DFT results

HSE06+D3(BJ) gives a two-dimensional (2D) nanosheet of monoclinic Ta2ReS5Se (Cm) (1L nanosheet) (remark: doubtful: it includes the strain energy of another functional's geometry) an enthalpy of formation of -1.0 eV per atom.

AM05 predicts that Hg substituting for Ag in LiAgAl2Se4 (I-42m) (1 in 5) has a calculated largest E_g near the Fermi energy of 1.255 eV and a calculated occupied-unoccupied gap of 0.000 eV.

r2SCAN gives a substitutional bromine impurity at the tellurium site (Br(Te)) (next to 3 Sc) in trigonal Sc2GeSb2Te7 (P-3m1) (site fraction 1/21) a calculated occupied-unoccupied gap of 0.000 eV.

HSE06 gives Pb substituting for Sn in La2YSn (P4/mmm) (25% Pb) an electronic DOS in a window of about ±0.4 eV centered on the Fermi energy of 0.988 states/eV per atom.